DFT results

CuGaSe2 with 40% CuGaS2, doped with 10^20.55 cm⁻³ Zn, grown at 950 °C with anion share 1 and copper share 1 by VASP (PBEsol) → acceptor binding energy 0.0585 eV, thermodynamic supersaturation -0.280 eV